Computed values

When Ti₂Pd₅Cu in I4/mmm, tetragonal is calculated with DFT (r2SCAN), the total magnetic moment per atom is 0.14 μB per atom.
When the (101) surface of NaFeP in P4/nmm (9.8 Å film) is calculated with r2SCAN+rVV10, the total magnetic moment per atom is 0.74 μB per atom.
When the (112̄0) surface plane of FeCoNi₂ in P3̄m1, trigonal (t_film = 6.2 Å) is calculated with optB88-vdW, the total magnetic moment per atom is 1.46 μB per atom.
We ran HISS on a (0001)-cut slab of Fe₇Ni₂ (around 7 Å thick, {111} surface in the parent cubic setting, substitutional Co on the outermost Fe sites) and found that its total magnetic moment per atom is 2.39 μB per atom.
We ran DFT-PBEsol on FePt₅Zn₄ in P4/mmm, tetragonal and found that its total magnetic moment per atom is 0.35 μB per atom.
We ran DFT (r2SCAN) on the (112̄0) surface plane of Mn₂AuC in R3̄m, rhombohedral (t_film = 7.2 Å) and found that its total magnetic moment per atom is 1.63 μB per atom.
When a (010)-cut slab of RuIrCo₃ (~7 Å thick, indexed on the ordered crystal's axes, outermost Co replaced by Mn) is calculated with DFT (r2SCAN), the total magnetic moment per atom is 2.00 μB per atom.
We ran r2SCAN+rVV10 on a sheet of TiCr3Te8 in R-3m (1 layer) and found that its total magnetic moment per atom is 0.67 μB per atom.
When Mn₂TiS₄ in C2/m, monoclinic is calculated with optB86b-vdW, the total magnetic moment per atom is 0.78 μB per atom.
When the (110) surface of HoOH in F-43m (3.7 Å film) is calculated with BEEF-vdW, the total magnetic moment per atom is 1.33 μB per atom.
We ran DFT-PBEsol on Ru₂Ir₃Co₂ in C2/m, monoclinic and found that its total magnetic moment per atom is 0.29 μB per atom.
When Ca₃RuFe₂O₉ in P3̄m1, trigonal is calculated with r2SCAN+rVV10, the total magnetic moment per atom is 0.69 μB per atom.
When the (001) surface plane of SrRuPb₂O₆ in P2₁/c, monoclinic (t_film = 12.4 Å) is calculated with DFT (r2SCAN), the total magnetic moment per atom is 0.20 μB per atom.
We ran DFT-PBEsol on the (110) surface plane of PuIn in P4/mmm, tetragonal (t_film = 11.0 Å) and found that its total magnetic moment per atom is 2.83 μB per atom.
When K₂NaCuF₆ elpasolite is calculated with DFT (r2SCAN) (remark: not the ground state), the total magnetic moment per atom is 0.20 μB per atom.
When the (100) surface plane of iron platinum in C2/m, monoclinic (t_film = 4.3 Å) is calculated with DFT-PBEsol, the total magnetic moment per atom is 1.71 μB per atom.
When Ba2SrMnS6 in Fm-3m is calculated with hybrid DFT (HSE06), the total magnetic moment per atom is 0.50 μB per atom.
When the (110) surface plane of CoNi₄ in I4/m, tetragonal (t_film = 3.9 Å) is calculated with TM, the total magnetic moment per atom is 1.00 μB per atom.
When a (110)-cut slab of Ta₃Pt₄ (about 7 Å thick, with molybdenum in place of the outermost tantalum) is calculated with EV93, the total magnetic moment per atom is 0.15 μB per atom.
We ran DFT (r2SCAN) on a (110)-cut slab of Co₄Cu (around 12 Å thick, {210} surface in the parent cubic setting, substitutional Pt on the outermost Co sites) and found that its total magnetic moment per atom is 1.33 μB per atom.
When Zr₂TiGa₂ in P4/mbm, tetragonal is calculated with DFT-PBEsol, the total magnetic moment per atom is 0.21 μB per atom.
When a (100) film of FeSb2O6 (about 9 Å thick) is calculated with HISS, the total magnetic moment per atom is 0.44 μB per atom.
When PuB12 in Fm-3m is calculated with hybrid DFT (HSE06), the total magnetic moment per atom is 0.36 μB per atom.
When YMn₃Al₂Ga₂O₁₂ in C2/m, monoclinic is calculated with r2SCAN+rVV10 (remark: not the ground state), the total magnetic moment per atom is 0.60 μB per atom.